Calculated properties

crystal	system	theory	remark	result
a-SiO2 with a surface OH coverage of 4.1 per nm²	reaction [C2H3O2]* + MoCl5 → Cl* + [C2H3O2]MoCl4 at a full inhibitor layer of acetic acid (bound by AcOH + OH* → C2H3O2* + H2O; 3.4 per nm²), 1.45 nm² cell, gas at 10 Pa	transition-state theory on optB88-vdW//r2SCAN+rVV10	not checked against measurements; from a constrained structure, not a true saddle; one patch of a glass that a learned potential made; the slab has a lower form; with estimated vibrations	log10 of the net rate per site in s⁻¹, ignoring competing reactions (250 °C) -5.6; log10 of the net rate per site in s⁻¹, ignoring competing reactions (400 °C) -4.5; log10 of the net rate per site in s⁻¹, ignoring competing reactions (550 °C) -3.8
bare Cu(111)	reaction Hf(OtBu)4 → Hf(OtBu)3* + OtBu* (Hf(OtBu)4 = tetrakis(tert-butoxo)hafnium) at a full inhibitor layer of butylphosphonic acid (bound by BuPO3H2 → PC4H10O3* + ½ H2; 5.4 per nm²), 1.48 nm² cell, gas at 10 Pa	transition-state theory on rev-vdW-DF2//r2SCAN+rVV10	not checked against measurements; a structure isn't fully relaxed; a surface atom is drawn up, over an unknown barrier; from a constrained structure, not a true saddle; its electronic state is in doubt; the final products' energy is unknown; with estimated vibrations	log10 of the net rate per site in s⁻¹, ignoring competing reactions (150 °C) -47.3; log10 of the net rate per site in s⁻¹, ignoring competing reactions (250 °C) -39.1; log10 of the net rate per site in s⁻¹, ignoring competing reactions (350 °C) -33.5
NH2/NH-terminated amorphous Si3N4 (4.3 NH2/nm², 4.3 NH/nm²)	reaction Ru(tmm)(CO)3 → Ru(tmm)(CO)2* + CO (Ru(tmm)(CO)3 = tricarbonyl(trimethylenemethane)ruthenium) at a full inhibitor layer of butyltrihydroxysilane (bound by Si(nBu)(OH)3 + NH2* → SiC4H11O3* + NH3; 3.4 per nm²), less one molecule per cell,, 1.16 nm² cell, gas at 10 Pa	transition-state theory on optB88-vdW//r2SCAN+rVV10	not checked against measurements; its edge-sharing tetrahedra may be unusually reactive; one patch of a glass that a learned potential made; the reference layer relaxed to a lower form; the slab has a lower form; with estimated vibrations	log10 of the net rate per site in s⁻¹, ignoring competing reactions (150 °C) -15.6; log10 of the net rate per site in s⁻¹, ignoring competing reactions (250 °C) -12.7; log10 of the net rate per site in s⁻¹, ignoring competing reactions (350 °C) -10.6
a-HfO2 with a surface OH coverage of 6.7 per nm²	reaction MoO2Cl2 → MoO2Cl* + Cl* at a full inhibitor layer of acetylacetone (enol) (bound by Hacac + OH* → C5H7O2* + H2O; 3.3 per nm²), 1.19 nm² cell, gas at 10 Pa	transition-state theory on rev-vdW-DF2//r2SCAN+rVV10	not checked against measurements; a surface atom is drawn up, over an unknown barrier; from a constrained structure, not a true saddle; one patch of a glass that a learned potential made; the product can fall back, so it assumes a further step that takes 1 s; the top may be a constrained point on the way into the layer; with estimated vibrations	log10 of the net rate per site in s⁻¹, ignoring competing reactions (250 °C) -13.2; log10 of the net rate per site in s⁻¹, ignoring competing reactions (400 °C) -13.3; log10 of the net rate per site in s⁻¹, ignoring competing reactions (550 °C) -13.4
a-Al2O3 with a surface OH coverage of 7.2 per nm²	reaction O-H* + SiHCl3 → O-SiHCl2* + HCl, 1.11 nm² cell, gas at 10 Pa	transition-state theory on rev-vdW-DF2//r2SCAN+rVV10	this method missed its lab check on sticking probabilities; includes a surface proton's move; one patch of a glass that a learned potential made; other bonds change too; the slab has a lower form	log10 of the net rate per site in s⁻¹, ignoring competing reactions (150 °C) 4.3; log10 of the net rate per site in s⁻¹, ignoring competing reactions (250 °C) 4.2; log10 of the net rate per site in s⁻¹, ignoring competing reactions (350 °C) 3.9; log10 of the net rate per site in s⁻¹, ignoring competing reactions (450 °C) 3.4
clean Ru(0001)	reaction TiI4 → TiI3* + I*, 1.01 nm² cell, gas at 10 Pa	transition-state theory on rev-vdW-DF2//r2SCAN+rVV10	this method missed its lab check on sticking probabilities; a lower path may exist; other bonds change too	log10 of the net rate per site in s⁻¹, ignoring competing reactions (150 °C) 4.0; log10 of the net rate per site in s⁻¹, ignoring competing reactions (250 °C) 4.0; log10 of the net rate per site in s⁻¹, ignoring competing reactions (350 °C) 4.0; log10 of the net rate per site in s⁻¹, ignoring competing reactions (450 °C) 3.9
bare TiN(100) surface	reaction triazole → C2H2N3* + H* (by N-H scission, on the surface's metal atoms; triazole = 1,2,4-triazole), 1.16 nm² cell, gas at 10 Pa	transition-state theory on rev-vdW-DF2//r2SCAN+rVV10	this method missed its lab check on sticking probabilities; assumes that the H is carried off; with estimated vibrations	log10 of the net rate per site in s⁻¹, ignoring competing reactions (150 °C) 0.9; log10 of the net rate per site in s⁻¹, ignoring competing reactions (250 °C) 0.7; log10 of the net rate per site in s⁻¹, ignoring competing reactions (350 °C) 0.7; log10 of the net rate per site in s⁻¹, ignoring competing reactions (450 °C) 0.7
bare Mo(110)	reaction MoO2Cl2 → MoO2Cl* + Cl* at a full inhibitor layer of hexanethiol (bound by HexSH → C6H13* + S* + ½ H2; 2.6 per nm²), 1.54 nm² cell, gas at 10 Pa	transition-state theory on rev-vdW-DF2//r2SCAN+rVV10	not checked against measurements; a higher saddle may lie on the way; from a constrained structure, not a true saddle; the inhibitors move aside, over an unknown barrier; the product can fall back, so it assumes a further step that takes 1 s; with estimated vibrations	log10 of the net rate per site in s⁻¹, ignoring competing reactions (250 °C) 1.7; log10 of the net rate per site in s⁻¹, ignoring competing reactions (400 °C) 1.3; log10 of the net rate per site in s⁻¹, ignoring competing reactions (550 °C) -0.6